First-principles data

- VHf3Se8 (No. 12): PET-OMat-S (machine-learned potential) (remark: doubtful: it includes the strain energy of another functional's geometry) energy of formation -1.11 eV/atom
- TiHfSr2O6 (No. 123): r2SCAN+rVV10 energy of formation -3.59 eV/atom
- Li2ZrMoO6 (R-3), (11-20) surface, 5.1 Å film: MACE-MPA-0 (machine-learned potential) surface energy 0.37 J/m2
- Zn5SeTe4 (Imm2): GLLB-SC theoretical band gap 1.90 eV
- ordered Sn0.5Ge0.5(10-10) (No. 186), 11.1 Å film, hydrogen-capped: PBE theoretical smallest direct gap 0.711 eV
- Cd2P3I (No. 15): PBE (remark: doubtful: differences from other cells or methods may come from unequal k-meshes, smearings or other settings) static permittivity 19.8
- wurtzite indium mononitride, point defect C_{N}, 1 in 18: PBE (remark: doubtful) net spin moment of the cell 0.355 μB, largest spin moment on one atom 0.063 μB
- Al4NiCuCo2Ru4 (No. 12): SevenNet-l3i5 (machine-learned potential) bulk modulus 200 GPa
- InAs (indium monoarsenide), slab model of the (110) surface, about 11 Å thick, with Sb for the outermost As: PBE0@PBE electron affinity 3.58 eV
- NbScB2 (No. 26): PBE density of states within about 0.4 eV of the Fermi level 0.531 states/eV per atom
- Al3Ga2In2P7 (No. 119), point defect In_{Ga}×, 28-atom cell, from the pure elements: PET-MAD-S 1.6 (machine-learned potential) defect formation energy 0.37 eV
- Al2CoRu(110) (No. 123), 8.2 Å film: PBE work function 4.76 eV